amorphous 4:1:1 indium-gallium-zinc oxide, In atom (with a share of the trapped electrons; neighbours O at 2.20, 2.21, 2.23 and 2.34 Å; nearest metal Ga at 2.82 Å; 4.95 Å from the defect) at an O vacancy holding one H (charge -1; as H on metal; the missing O was bonded to 2 In, 1 Ga and 1 Zn; nearest metals Zn at 2.0 Å, In at 2.2 Å, In at 2.3 Å, Ga at 2.5 Å and Ga at 3.3 Å); HSE06 on r2SCAN geometries (remark: such values missed their lab check, which had only other elements; a learned potential made the glass; it may ionize in a larger cell; metals trap two of the electrons, and in HSE06 such forms are almost never as stable as charge +1); ¹¹⁵In C_Q 188 MHz; asymmetry parameter η of the electric field gradient tensor 0.68
non-crystalline In2O3, In atom (bonded to 6 O at 2.11 to 2.28 Å), defect-free, quenched sample 5; LAK on r2SCAN geometries (remark: such values missed their lab check, which had only other elements; a learned potential made the glass); ¹¹⁵In C_Q -170 MHz